Computed values

| Formula | Symmetry | Case | Functional | Remark | Result |
|---|---|---|---|---|---|
| baddeleyite-type hafnium oxide | - | $\mathrm{Ti_{Hf}}$–$\mathrm{F_{O}}$ complex, charge 0, spin 1/2, on the O site with 3 Hf at a mean 2.08 Å, about C1 symmetry, nucleus: F with 2 Hf at 2.12 to 2.24 Å and 1 Ti at 2.21 Å, part of the defect, 2.21 Å from the atom with the most spin | DD-PBE0 on HSE06 geometries | - | Fermi contact hyperfine constant for ¹⁹F 0.55 MHz; axial component b of the fluorine-19 hyperfine interaction (A∥ = a$_{iso}$ + 2b) 12.3 MHz; spin density integrated over the atom's Voronoi cell 0.018 electrons |
| bilayer of GaSe-type Ga2SSe (S-Ga-Ga-Se from the bottom) on H-MoTe2 in AbA CaaC stacking | - | sites lettered from the bottom, anions in capitals, strained to a common lattice | rev-vdW-DF2 | not checked against measurements | VBM relative to the vacuum level above -4.900 eV; conduction band minimum relative to the top vacuum level -3.941 eV |
| In-Ga-Zn oxide (amorphous, 4:1:1 metal atomic ratio) | - | In atom (bonded to 5 O at 2.06 to 2.20 Å), defect-free, quenched sample 6 | LAK on r²SCAN geometries | such values missed their lab check, which had only other elements; a learned potential made the glass; the sign means little, as η is near 1 | quadrupole coupling constant C_Q of ¹¹⁵In 85 MHz |
| bare TiN(100) | - | C atom (bonded to 2 H, C and Ru) of intact adsorbed RuCpEt(CO)2, coverage 0.86 per nm² | r²SCAN ΔSCF on r²SCAN+rVV10 geometries | not checked against measurements | core-level C 1s binding-energy shift (relative to C bonded to 2 H, C and Ru in gaseous RuCpEt(CO)2, after adding the adsorbate-free surface's work function) -2.15 eV; initial-state part of the C 1s shift (relative to C bonded to 2 H, C and Ru in gaseous RuCpEt(CO)2, after adding the adsorbate-free surface's work function) -0.26 eV; final-state (screening) part of the C 1s shift (relative to C bonded to 2 H, C and Ru in gaseous RuCpEt(CO)2, after adding the adsorbate-free surface's work function) -1.89 eV |
| zinc blende indium phosphide | F$\bar{4}$3m, No. 216 | $\mathrm{O_{P}}$–$\mathrm{C_{P}}$ complex, charge 0 | r2SCAN | such values missed their lab check, which had only other elements; one k-point can split like atoms by about 0.3 eV | In 3d E$_B$(defective) − E$_B$(pristine) in the initial-state picture for an atom 1.7 Å from the defect centre 0.34 eV; In 3d binding-energy shift from the defect-free crystal in the initial-state approximation (average of 2 atoms 3.0 Å from the defect center) 0.44 eV; In 3d binding-energy shift from the defect-free crystal in the initial-state approximation (average of 2 atoms 3.1 Å from the defect center) -0.24 eV; P 2p binding-energy shift from the defect-free crystal in the initial-state approximation (average of 2 atoms 3.4 Å from the defect center) 0.01 eV; In 3d E$_B$(defective) − E$_B$(pristine) in the initial-state picture for an atom 4.1 Å from the defect centre 0.49 eV; In 3d E$_B$(defective) − E$_B$(pristine) in the initial-state picture for an atom 4.3 Å from the defect centre -0.17 eV |
| low quartz (silica) | - | $\mathrm{F_{i}}$–$\mathrm{Sn_{Si}}$ complex, in its lowest form at each charge | HSE06 | the supercell may bias an open shell's anisotropy; not checked against measurements | (0/-1) charge transition level above the VBM at -1.5% hydrostatic volume change 1.627 eV; (0/-1) charge transition level above the VBM at +1.5% hydrostatic volume change 1.581 eV; Fermi level above E$_V$ at which the stable charge state changes between 0 and -1, with -2% biaxial strain in the (001) plane 1.687 eV; defect level E(0/-1) − E$_v$ in the most stable orientation, uniaxially stressed along [100] to -1% strain 1.632 eV |
| rutile SnO2 | P42/mnm | Ta migration by the vacancy mechanism, path: the lowest for long-range travel along one line, on Sn's site, paired with a vacancy of Sn, charge -3 | HSE06 | not checked against measurements | diffusion barrier 3.85 eV; pressure derivative of the migration barrier, dE_m/dP 2.6 Å3; dE_m/dε for in-plane biaxial strain, (001) plane (ε > 0 in tension) -83 meV/%; minimum strain derivative of the migration barrier over orientations, uniaxial stress along [100] (tensile strain positive) -89 meV/%; largest (most positive) strain coefficient of the migration energy among orientations, under uniaxial tension along [100] 55 meV/% |
| gas-phase reaction SiF(NH$_2$)$_3$ + NH$_3$ → Si(NH$_2$)$_4$ + HF | - | - | ωB97M-V//ωB97X-D3(BJ) | this method missed its lab check on activation energies; the saddle lies below the separated products; part of the path wasn't followed, so the barrier may be higher | ΔH‡(298 K) relative to separated reactants on the singlet surface 91.9 kJ mol⁻¹ |
| hexagonal lanthanum oxide | P$\bar{3}$m1, No. 164 | $\mathrm{Ni_{La}}$ defect, charge -2, spin 1/2, about C1 symmetry, nucleus: O with 4 La at 2.32 to 2.69 Å, 3.36 Å from the atom with the most spin | r²SCAN on HSE06 geometries | in a test radical the isotropic part was over 25% off the all-electron value | ¹⁷O Fermi contact term -4.25 MHz; electron–nuclear dipolar coupling constant T for ¹⁷O (A∥ = A$_{iso}$ + 2T) -2.07 MHz |
| gaseous CoCp(CO)(thf)⁺ | - | doublet, cation of: carbonyl(cyclopentadienyl)(tetrahydrofuran)cobalt | ωB97X-D3(BJ) | - | shortest centre–ligand Co–C bond distance 1.840 Å; longest center-to-ligand Co–C distance 2.134 Å; Co–O interatomic distance (central atom to ligand) 1.926 Å; C–Co–Cp bond angle 124 °; C–Co–O angle 99 °; Cp(centroid)–Co–O angle 137 ° |
| CaTiO$_3$ (perovskite, 8 f.u. cell, 1 Sr in place of Ca, 1 Hf in place of Ti) | - | one quasi-random cell, stress-free, space group P1 | r²SCAN+rVV10 | not checked against measurements | avg. bond distance for Hf 2.052 Å; minimum Hf bond distance d$_{min}$ 2.049 Å; effective number of nearest neighbors around Hf 6; max. Hf displacement from ideal site 0.02 Å; max. O displacement from ideal site 0.55 Å |
| ZrO$_2$(001) thin-film capacitor (monoclinic P21/c phase, Rh(110) electrodes, short-circuited) | - | 8 cation planes thick, clamped to the polar phase's lattice, twofold axis a along the polar phase's long axis, fcc Rh strained to fit the film, abrupt single-domain model | RPBE on r²SCAN+rVV10 geometries | not checked against measurements | out-of-plane electric field strength in the film 0.0 MV/cm |
| a-In-Ga-O (cation ratio In:Ga = 1:1) | - | O atom (bonded to 2 In and 1 Ga; 3.67 Å from the defect) at interstitial H (charge -1; as a hydroxyl; nearest metals Ga at 2.6 Å, In at 2.7 Å, In at 2.9 Å, In at 2.9 Å and Ga at 2.9 Å) | HSE06 on r²SCAN geometries | such values missed their lab check; a learned potential made the glass; metals trap two of the electrons, and in HSE06 such forms are almost never as stable as charge +1 | ¹⁷O NMR quadrupolar coupling parameter C_Q 5.54 MHz |
| V_O filled by one H in amorphous In-W-O, In:W = 5:1 | - | - | DD-PBE0 | a learned potential made the glass; not checked against measurements; single trapped electrons weren't searched, and may be lower in hybrids; some of its traps are shallow in r2SCAN, and may ionise in a larger cell | SD of the (+1/-1) CTL over sites 0.19 eV; site-to-site variation (standard deviation) of the +1/-1 level, after any energetically favorable hop at each charge 0.23 eV |
| surface reaction RuO$_3$(OH)_ads → RuO$_3$_ads + OH_ads at the Al/Ru-terminated (110) surface of RuAl | - | - | harmonic transition-state theory on optB88-vdW//rev-vdW-DF2 | the same calculation in rev-vdW-DF2 missed its lab check on barriers; further bonds break past the saddle | log10 of the forward rate coefficient in s⁻¹ at 200 °C 11.9; log10 of the forward rate coefficient in s⁻¹ at 300 °C 12.1; log10 of the forward rate coefficient in s⁻¹ at 400 °C 12.2; common logarithm of the rate constant of the back reaction in s⁻¹ per site, at 300 °C and unit coverages 10.6 |
| amorphous In-Ga-Zn oxide (In:Ga:Zn = 1:2:1) | - | Zn atom (bonded to 5 O; 3.57 Å from the defect) at interstitial H (charge -1; as H on metal; nearest metals In at 1.7 Å, Ga at 2.5 Å, Ga at 3.1 Å, Ga at 3.1 Å and In at 3.2 Å) | HSE06 on r²SCAN geometries | such values missed their lab check; a learned potential made the glass; usually not the lowest form at this charge; the sign means little, as η is near 1 | QCC C_Q for Zn-67 -10.2 MHz |